Computed values

β-Al1.25In0.25Ga0.5O3/β-Al1.5In0.25Ga0.25O3 on β-Ga2O3(001) / a dielectric-dependent hybrid + spin-orbit coupling (remark: this method failed a lab check: barrier for holes) / valence band offset of β-Al1.25In0.25Ga0.5O3 with respect to β-Al1.5In0.25Ga0.25O3: 0.0812 eV